hydroxylated m-HfO2(-111) (2.3 terminal OH nm⁻², 2.3 bridging OH nm⁻²), reaction OH* + EtSH → SEt* + H2O (surface group's replacement), 1.31 nm² cell
functional: transition-state theory on ωB97M-V//r2SCAN+rVV10
remark: not checked against measurements; the barrier may be largely the molecule's release from another site; the products lie above the transition state
log10[k(100 °C)/s⁻¹], starting from the adsorbed state: 7.8
log10[k(200 °C)/s⁻¹], starting from the adsorbed state: 8.9
log10[k(300 °C)/s⁻¹], starting from the adsorbed state: 9.7
log10[k(400 °C)/s⁻¹], starting from the adsorbed state: 10.2

β-Si3N4(0001) with mixed OH/NH termination (6.0 and 6.0 groups per nm², respectively), reaction O-H* + Ru(cymene)(chd) → O-Ru(cymene)(chd·H)* (Ru(cymene)(chd) = (1,3-cyclohexadiene)(p-cymene)ruthenium), 1.50 nm² cell
functional: r2SCAN+rVV10
remark: the slab has a lower form
H–C separation at the saddle point for the bond that forms: 1.13 Å
Ru–O separation at the saddle point for the bond that forms: 3.01 Å
O–H separation at the saddle point for the bond that breaks: 1.86 Å
lower bound on the imaginary frequency of the transition state: 250 1/cm
zero-point correction to the TS energy referenced to the separated reactants: -0.01 eV

a-InGaZnO4 cooled at a rate of 3 × 10¹² K/s, O atom (bonded to 2 In and 1 Zn; 3.86 Å from the defect) at an O vacancy holding one H (charge -1; as H on metal; the missing O was bonded to 2 Ga and 1 Zn; nearest metals Ga at 1.6 Å, Zn at 1.7 Å, Ga at 2.1 Å, Ga at 3.1 Å and Zn at 3.5 Å)
functional: r²SCAN
remark: such values missed their lab check; a learned potential made the glass; it may ionize in a larger cell; metals trap two of the electrons, and in HSE06 such forms are almost never as stable as charge +1
C_Q(¹⁷O): 5.52 MHz
EFG asymmetry parameter η: 0.24

the gas-phase reaction Al(CH3CH(CH3)O)(CH3)2 + SiH3OSiOSiH3 → Al(Si(CH3)(OSiH3)2)(CH3CH(CH3)O)(CH3), second reactant: a molecular model of a twofold Si, which is a silylene; surface modeled: silica
functional: ωB97X-D3(BJ)
remark: the new group bends back onto the metal, which a surface may not allow
partial charge on the product's aluminum atom (Hirshfeld scheme): 0.45 e
Hirshfeld (stockholder) charge on the silicon atom at the site of reaction in the product: 0.35 e